DFT results

r2SCAN+rVV10 run on clean Si(111)-2×2 with adatoms, reaction H2S(g) → SH* + H* (dissociative adsorption; SH goes to the Si adatom and H to the Si rest atom) at an adatom and the nearest rest atom (bare Si and bare Si), 1.54 nm² cell (remark: not checked against measurements) finished: adsorption energy before reaction (negative if bound) = -0.38 eV, reaction energy (from the separated reactants to the product) = -2.33 eV
PBEsol ΔSCF on r2SCAN+rVV10 geometries run on bare (010) face of beta-Ga2O3, N atom (bonded to 2 C, and to Ga of the surface) of intact adsorbed pyridine, surface concentration Γ = 0.73 nm⁻² (remark: its lab check passed, but had no case like this; the surface is metastable, as it has a lower form; less sure, as electrons probably drifted into a level that the hole pulls down) finished: core-level N 1s binding energy (from the vacuum level of the adsorbate-free surface, calibrated to one measured line) = 406.26 eV
RPBE//rev-vdW-DF2 run on reaction Ru(EtCp)(dmpd)* → Ru(EtCp)* + dmpd* on Ru(10-15) precovered with 5.9 NH per nm², 1.69 nm² cell, dmpd: 2,4-dimethylpentadienyl (remark: the layer rearranges into a higher form than its reference, and a lower one may exist; the search may have missed a lower arrangement of the layer) finished: energy of the transition state relative to the gas-phase reactant = 1.30 eV
r2SCAN on r2SCAN+rVV10 geometries run on adsorbate-free Ta (110) facet, C atom (in C6H18N3Si; bonded to 3 H and N; 3.9 Å above the adsorbate-free surface's top heavy atom) of reacted SiH(NMe2)3 (split into C6H18N3Si (on Ta) and H (on Ta)), surface concentration Γ = 0.81 nm⁻² (remark: other products may be lower) finished: Bader charge of C (ground state) = 0.41 e, Bader charge of C (with the core hole, counting its charge) = -0.78 e, adsorbate's gain of Bader electrons with the core hole (which overstates the charge transfer) = 0.48
rev-vdW-DF2 run on hydroxylated α-cristobalite SiO2(101) (single silanols, 4.9 OH/nm²), band of the torsion of OH bonded to Si (mixed with the bend of OH bonded to Hf; the lower in wavenumber of 2 such; one mode per cell) at the reacting site after the step Hf-O-H* + GaMe3 → Hf-O-GaMe2* + CH4 (earlier: HfCl4 binds at O-H and loses Cl as HCl, then H2O replaces the grafted group's Cl with OH, releasing HCl (three times)), 1.6 nm² per periodic cell (remark: not checked against measurements; the product may have lower forms) finished: infrared intensity (per cell, field normal to the surface) = 15 km/mol
r²SCAN run on a-In–Ga–Zn–O with cation ratio In:Ga:Zn = 1:1:4, Zn atom (bonded to 4 O; 3.55 Å from the defect) at an O vacancy (charge +2; the missing O was bonded to 1 In and 3 Zn; nearest metals Zn at 1.8 Å, Zn at 2.0 Å, Zn at 2.2 Å, In at 2.4 Å and Ga at 3.5 Å) (remark: not checked against measurements; a learned potential made the glass; without the cell's charged background, about 0.2 eV higher per unit of positive charge; with the core hole its sign may differ) finished: initial-state Zn 1s binding-energy shift (relative to its element's mean in the defect-free film) = 0.24 eV, initial-state Zn 1s binding-energy shift (relative to the same atom without the defect) = -0.14 eV
harmonic transition-state theory on optB88-vdW//rev-vdW-DF2 run on bimolecular surface reaction of PtF6 and Si(CH3)3 adsorbates to PtF5 and SiF(CH3)3 adsorbates on the (111) face of platinum (remark: the same calculation in rev-vdW-DF2 missed its lab check on barriers; the saddle is only one stage's, and another may be higher; DFT didn't follow the whole path) finished: log10 of the backward rate constant in s⁻¹ (300 °C, per site at unit coverages) = -5.5
r²SCAN run on Pd [Fm-3m], interstitial I, most stable site, I next to 10 Pd, host Pd displaced off the lattice sites (remark: run without spin, though r2SCAN would give the crystal moments) finished: Bader charge of I = 0.54 e, Bader volume of I = 16.5 Å³
RPBE ΔSCF on r2SCAN+rVV10 geometries run on adsorbate-free Mo (110) facet, O atom (bonded to C and Hf) of intact adsorbed Hf(OtBu)4, surface concentration Γ = 0.65 nm⁻² (remark: its lab check passed, but had no case like this) finished: core-level O 1s binding energy (from the Fermi level, calibrated to one measured line) = 531.05 eV
r2SCAN + transition-state theory run on interstitial H in amorphous In-Ga-Zn-O with an In:Ga:Zn atomic ratio of 1:1:2, N = 162 atoms, sample 3 (remark: a learned potential made the glass; not checked against measurements) finished: ratio of the proton's diffusivity to the deuteron's (at 100 °C) = 2.8, ratio of the proton's diffusivity to the deuteron's (at 200 °C) = 2.2, ratio of the proton's diffusivity to the deuteron's (at 400 °C) = 1.8
LAK ΔSCF on r2SCAN geometries run on amorphous In-Ga-Zn oxide (In:Ga:Zn = 3:2:1), Ga atom (neighbours O at 1.82, 1.93, 2.00 and 2.15 Å; H at 1.62 Å; nearest metal In at 2.92 Å; 1.62 Å from the defect) at an O vacancy holding one H (charge +1; as H on metal; the missing O was bonded to 2 In, 1 Ga and 1 Zn; nearest metals Ga at 1.8 Å, Zn at 2.1 Å, In at 2.2 Å, In at 2.5 Å and In at 3.4 Å) (remark: not checked against measurements; a learned potential made the glass; without the cell's charged background, about 0.2 eV higher per unit of positive charge) finished: core-level Ga 2p binding-energy shift (relative to its element's mean in the defect-free film) = 0.10 eV
DD-RSH-CAM run on zinc-blende ZnS [F-43m], interstitial Fe (remark: a lower state may be missing; a further charge may be stable; this method missed its lab check) finished: lowest stable charge = 0.00 e
r²SCAN run on an extra La atom in amorphous Cu50Zr50, relaxed from the largest voids, mean over sites (remark: not checked against measurements; a learned potential made the glass) finished: solution energy (against bulk La) = 1.29 eV, solution energy at the easiest hop's saddle (against bulk La) = 2.71 eV
HSE run on cubic Y2O3 [Ia-3], N on O's site next to a vacancy of O, charge 0, spin 1/2, about C1 symmetry, nucleus: Y with 5 O at 2.22 to 2.30 Å, with the most spin (remark: hardly checked against measurements for such a metal; the orbital term is left out, and may be large; the isotropic part lacks core polarization) finished: principal ⁸⁹Y hyperfine value (smallest in size) = -64.4 MHz, principal ⁸⁹Y hyperfine value (middle in size) = -65.6 MHz, principal ⁸⁹Y hyperfine value (largest in size) = -84.7 MHz
r2SCAN+rVV10 run on hydroxylated monoclinic ZrO2(001), with 7.5 bridging OH per nm², after replacing 1.9 OH per nm² by Cl, 1.07 nm² slab cell (remark: from a provisional projection) finished: mean ICOHP of the intact back bonds to O before the modification (surface Zr bonded to 1 Cl of the added atoms) = -4.35 eV, mean ICOHP of the intact back bonds to O after the modification (surface Zr bonded to 1 Cl of the added atoms) = -4.42 eV
r²SCAN run on a-In–Ga–Zn–O with cation ratio In:Ga:Zn = 3:1:1, O atom (bonded to 4 In; 3.64 Å from the defect) at an O vacancy (charge +2; the missing O was bonded to 2 In and 2 Zn; nearest metals In at 2.0 Å, In at 2.2 Å, Zn at 2.6 Å, Zn at 2.9 Å and Zn at 3.1 Å) (remark: such values missed their lab check; a learned potential made the glass; includes a lasting rearrangement of the glass) finished: quadrupole coupling C_Q of ¹⁷O = -2.80 MHz, field-gradient asymmetry η = 0.60